Q: What does DFT-r2SCAN give for RePt$_5$ (Cmmm, orthorhombic)?
A: The volume is 15.1 Å³/atom.